Calculated properties

## 4H-SiC (P6_3mc, #186), S_C-Vac_C associate, first defect on the hexagonal (h) and second on the cubic (k) C site, net magnetic moment 0 μB when the charge is +2 and 1 μB when it is +1
DD-r2SCAN results
remark: such values missed their lab check
emission FWHM at 0 K for electron capture in charge state +2: 0.38 eV
photoluminescence linewidth at 0 K for recombination of a valence-band hole with the defect in charge state +1: 0.36 eV

## monoclinic HfO2 (P2_1/c, #14), W_Hf-Vac_O associate, 3-fold Hf-coordinated O site, mean distance 2.08 Å, total magnetic moment 1 μB for q = +3 and 2 μB for q = +2
r²SCAN results
remark: the spin is unsure; the pair isn't bound at some charges; the host also self-traps holes; such values missed their lab check
photoluminescence linewidth at 0 K for recombination of a valence-band hole with the defect in charge state +2: 0.51 eV